the aqueous cleavage of the Ge-Si bond of GeH2(SiH3)-SiH3 (a cluster model of SiGe) by HF2⁻ (1 further explicit water, etchant at 1 mol/L, direct path with no adduct) was studied in DLPNO-CCSD(T)/CBS//B3LYP-D4 plus ωB97M-V/SMD solvation (remark: this method missed its lab check; the change with temperature is unreliable; with so few waters the barrier may be far off; ωB97M-V's barriers for Ge and SiGe are far above those from measured etch rates), where its log10 of the Eyring rate constant per bond (s⁻¹) at 80 °C and 1 M etchant equals -13.7.